At the PBE0 level, RbMn2TcN4 (I-42m) shows an atomic volume of 15 Å³/atom.